{"compound": "IGZO", "space_group": "R3m, No. 160", "system": "Pb on the Zn site (Pb_Zn), ordered host, defect charge +2, defect density 1E20/cm³, carrier scattering of phonons omitted, direction-averaged", "method": "PBEsol (partly with r2SCAN force constants) + T-matrix and Boltzmann transport", "remark": "the same calculation in r2SCAN missed its lab check on dopants that give free carriers; the defect's scattering is probably a little low; the real, disordered material conducts heat much less well", "lattice thermal conductivity at 300 K (free paths limited by boundaries to 20 nm) [W/(m K)]": 4.45, "lattice thermal conductivity at 300 K (free paths limited by boundaries to 100 nm) [W/(m K)]": 6.89, "lattice thermal conductivity at 300 K (free paths limited by boundaries to 1000 nm) [W/(m K)]": 10.7}
{"compound": "alpha-gallium sesquioxide", "space_group": "R-3c, No. 167", "system": "As on the O site (As_O), defect charge +5, off-center As resembling an interstitial next to a vacancy, scattering by free carriers excluded, 1e20 defects per cm³, mean over crystal directions", "method": "r2SCAN + T-matrix and Boltzmann transport", "remark": "this method missed its lab check on dopants that give free carriers; rough, as a distortion around the defect is nearly unstable", "lattice thermal conductivity at 300 K (with only the defect's mass change) [W/(m K)]": 15.8}